## CCsNO (Ima2)
DFT-HSE06 results
calculated band gap: 6.0 eV

## Na2Se4SrTh (P2/m)
DFT-HSE06 results
calculated band gap: 2.7 eV

## NaRaSc(BO3)2 (R-3)
DFT-HSE06 results
calculated band gap: 5.3 eV

## F6O4SnZr3 (Fm-3m)
DFT-r2SCAN results
calculated band gap: 2.6 eV

## Ce3PuO4Cl4 (P4mm)
DFT-HSE06 results
calculated band gap: 2.6 eV

## GeH2SI2 (Cmc21)
DFT-HSE06 results
calculated band gap: 2.0 eV

## Tl3CrBr6 (P21/c)
DFT-HSE06 results
calculated band gap: 2.2 eV

## BEu2IN2 (P21/m)
DFT-HSE06 results
calculated band gap: 1.9 eV